DFT results

a search for surface states (r²SCAN+rVV10) gives the silver beryllium aluminum telluride AgBe₂AlTe₄ (No. 82) a calculated energy range of the band gap covered by surface states of 0.41 eV, a calculated extent of occupied surface states into the band gap of 0.00 eV and a calculated extent of unoccupied surface states into the band gap of 0.41 eV.